Calculated properties

C in an interstitial site of the Σ3 (112)[11̄0] symmetrical tilt boundary in CsCl-structured RhAl (one solute atom per 0.87 nm²) was studied in PBEsol (remark: not checked against measurements), where its segregation energy from an interstitial site in bulk RhAl (negative if bound) (most stable site) equals -1.91 eV.